a-InGaZnO4 model prepared by cooling at 3 K/ps, Ga atom (bonded to 5 O; to 4 O without the defect; 2.34 Å from the defect) at interstitial H (charge +1; as a hydroxyl; nearest metals Ga at 2.3 Å, Ga at 2.7 Å, In at 2.8 Å, Zn at 2.9 Å and In at 3.0 Å)
functional: HSE06 on r²SCAN geometries
remark: such values missed their lab check; a learned potential made the glass; includes a lasting rearrangement of the glass
quadrupole interaction constant C_Q of the ⁷¹Ga nucleus: -17.1 MHz

amorphous In-Ga-Zn oxide (In:Ga:Zn = 2:2:1), Ga atom (bonded to 4 O; 3.11 Å from the defect) at interstitial H (charge -1; as a hydroxyl; nearest metals In at 2.6 Å, In at 2.8 Å, In at 2.9 Å, Ga at 3.0 Å and In at 3.1 Å)
functional: HSE06 on r²SCAN geometries
remark: such values missed their lab check; a learned potential made the glass; the structure isn't a minimum in HSE06; metals trap two of the electrons, and in HSE06 such forms are almost never as stable as charge +1; includes a lasting rearrangement of the glass
quadrupole interaction constant C_Q of the ⁷¹Ga nucleus: 13.2 MHz

amorphous In-Ga-Zn oxide (In:Ga:Zn = 2:3:1), Ga atom (neighbours O at 1.79, 1.80, 1.87 and 1.91 Å; nearest metal Zn at 2.93 Å; 2.42 Å from the defect) at interstitial H (charge +1; as a hydroxyl; nearest metals Ga at 2.4 Å, Ga at 2.5 Å, Ga at 2.8 Å, Ga at 2.8 Å and In at 3.2 Å)
functional: DFT-r2SCAN
remark: such values missed their lab check; a learned potential made the glass
quadrupole interaction constant C_Q of the ⁷¹Ga nucleus: 25.5 MHz
electric field gradient asymmetry parameter: 0.36

amorphous phase of In-Ga-Zn-O with 2:1:1 cation stoichiometry, Ga atom (bonded to 4 O; 3.64 Å from the defect) at an O vacancy holding two H (charge +2; as one H on metal and a hydroxyl; the missing O was bonded to 3 In and 1 Zn; nearest metals Zn at 1.8 Å, In at 2.1 Å, In at 2.4 Å, In at 2.4 Å and Ga at 3.8 Å)
functional: LAK on r²SCAN geometries
remark: such values missed their lab check; a learned potential made the glass
quadrupole interaction constant C_Q of the ⁷¹Ga nucleus: -12.2 MHz

amorphous phase of In-Ga-Zn-O with 4:2:3 cation stoichiometry, Ga atom (bonded to 4 O; 3.08 Å from the defect) at interstitial H (charge -1; as a hydroxyl; nearest metals Zn at 2.5 Å, In at 2.7 Å, In at 2.7 Å, In at 2.9 Å and Ga at 3.1 Å)
functional: HSE06 on r²SCAN geometries
remark: such values missed their lab check; a learned potential made the glass; it may ionize in a larger cell; metals trap two of the electrons, and in HSE06 such forms are almost never as stable as charge +1
quadrupole interaction constant C_Q of the ⁷¹Ga nucleus: -24.8 MHz

amorphous InGaO_x (In/Ga = 1/2), Ga atom (bonded to 4 O; 3.85 Å from the defect) at interstitial H (charge -1; as H on metal; nearest metals In at 1.8 Å, Ga at 1.9 Å, Ga at 3.2 Å, In at 3.3 Å and Ga at 3.7 Å)
functional: DFT-r2SCAN
remark: such values missed their lab check; a learned potential made the glass; usually not the lowest form at this charge
quadrupole interaction constant C_Q of the ⁷¹Ga nucleus: -15.2 MHz
electric field gradient asymmetry parameter: 0.35

amorphous In-Ga oxide (In:Ga = 1:5), Ga atom (neighbours O at 1.83, 1.84 and 1.85 Å; H at 1.63 Å; nearest metal Ga at 2.75 Å; 1.63 Å from the defect) at an O vacancy holding one H (charge +1; as H on metal; the missing O was bonded to 3 Ga; nearest metals Ga at 1.8 Å, Ga at 1.8 Å, Ga at 2.2 Å, Ga at 3.5 Å and Ga at 3.9 Å)
functional: HSE06 on r²SCAN geometries
remark: such values missed their lab check; a learned potential made the glass; the sign means little, as η is near 1
quadrupole interaction constant C_Q of the ⁷¹Ga nucleus: -19.1 MHz
electric field gradient asymmetry parameter: 0.97

amorphous phase of In-Ga-Zn-O with 3:1:1 cation stoichiometry, Ga atom (with a share of the trapped electrons; neighbours O at 1.86, 1.93 and 1.95 Å; nearest metal In at 2.69 Å; 2.95 Å from the defect) at interstitial H (charge -1; as a hydroxyl; nearest metals In at 2.4 Å, In at 2.5 Å, In at 2.9 Å, Ga at 2.9 Å and Ga at 3.3 Å)
functional: DFT-r2SCAN
remark: such values missed their lab check; a learned potential made the glass; metals trap two of the electrons, and in HSE06 such forms are almost never as stable as charge +1
quadrupole interaction constant C_Q of the ⁷¹Ga nucleus: -12.5 MHz
electric field gradient asymmetry parameter: 0.26

amorphous In-Ga-Zn oxide (In:Ga:Zn = 1:3:2), Ga atom (bonded to 5 O at 1.84 to 2.09 Å), defect-free, quenched sample 7
functional: r²SCAN with semicore states
remark: such values missed their lab check; a learned potential made the glass; the sign means little, as η is near 1
quadrupole interaction constant C_Q of the ⁷¹Ga nucleus: 17.6 MHz

amorphous Ga2O3, Ga atom (bonded to 5 O; 2.31 Å from the defect) at interstitial H (charge +1; as a hydroxyl; nearest metals Ga at 2.3 Å, Ga at 2.4 Å, Ga at 2.4 Å, Ga at 2.8 Å and Ga at 3.0 Å)
functional: HSE06 on r²SCAN geometries
remark: such values missed their lab check; a learned potential made the glass
quadrupole interaction constant C_Q of the ⁷¹Ga nucleus: 15.9 MHz

amorphous In-Ga-Zn oxide (In:Ga:Zn = 1:4:1), Ga atom (bonded to 4 O at 1.82 to 1.90 Å) (the 3rd highest in coupling of 3 such), defect-free, quenched sample 1
functional: LAK on r²SCAN geometries
remark: such values missed their lab check; a learned potential made the glass
quadrupole interaction constant C_Q of the ⁷¹Ga nucleus: -17.4 MHz

amorphous phase of In-Ga-Zn-O with 1:2:1 cation stoichiometry, Ga atom (with a share of the trapped electrons; neighbours O at 1.88, 1.90 and 1.94 Å; nearest metal Ga at 2.52 Å; 1.66 Å from the defect) at an O vacancy (charge 0; the missing O was bonded to 3 Ga; nearest metals Ga at 1.5 Å, Ga at 1.7 Å, Ga at 2.6 Å, Ga at 3.4 Å and Zn at 3.4 Å)
functional: HSE06 on r²SCAN geometries
remark: such values missed their lab check; a learned potential made the glass
quadrupole interaction constant C_Q of the ⁷¹Ga nucleus: -22.1 MHz
electric field gradient asymmetry parameter: 0.64

amorphous phase of In-Ga-Zn-O with 3:1:2 cation stoichiometry, Ga atom (bonded to 4 O and 1 H; to 5 O without the defect; 1.91 Å from the defect) at an O vacancy holding one H (charge -1; as H on metal; the missing O was bonded to 2 In, 1 Ga and 1 Zn; nearest metals Zn at 1.9 Å, Ga at 2.0 Å, In at 2.1 Å, In at 2.4 Å and Ga at 3.4 Å)
functional: DFT-r2SCAN
remark: such values missed their lab check; a learned potential made the glass; it may ionize in a larger cell; metals trap two of the electrons, and in HSE06 such forms are almost never as stable as charge +1
quadrupole interaction constant C_Q of the ⁷¹Ga nucleus: 9.6 MHz
electric field gradient asymmetry parameter: 0.88